Within TASK, Ag2HgSiSe4 (space group I-4) is found to have a theoretical excess of the least direct gap over the band gap in TASK of 0.14 eV.
Within TASK, β-Ga₂O₃ (space group C2/m) is found to have a theoretical excess of the least direct gap over the band gap in TASK of 0.04 eV.
Within TASK, InB₃O₆ (space group Ibam) is found to have a theoretical excess of the least direct gap over the band gap in TASK of 0.39 eV.
cubic Ba₂CaWO₆ was studied in TASK, where its theoretical excess of the least direct gap over the band gap in TASK equals 0.04 eV.
Within TASK, CaSnO₃ (space group Pnma) is found to have a theoretical excess of the least direct gap over the band gap in TASK of 0.11 eV.
Within TASK, geikielite (MgTiO3) (space group R-3) is found to have a theoretical excess of the least direct gap over the band gap in TASK of 0.02 eV.
MgZnSnO4 (space group Imma) was studied in TASK, where its theoretical excess of the least direct gap over the band gap in TASK equals 0.00 eV.